Simulation summary

formula; case; theory; remark; ν̃_harm [cm^-1]
amorphous SiO2 with 4.1 OH per nm²; band of the rock of CH3 bonded to N (one mode per cell) at the reacting site after the step O-H* + (O)2Hf(NEtMe)2* → (O)3Hf(NEtMe)* + HNEtMe (earlier: Hf(NEtMe)4 binds at O-H and loses NEtMe as HNEtMe, then the grafted group loses NEtMe as HNEtMe to another O-H), 1.5 nm² cell; rev-vdW-DF2; "such values missed their lab check in r2SCAN+rVV10; one small patch, and a learned potential made the glass; the product may have lower forms"; 1094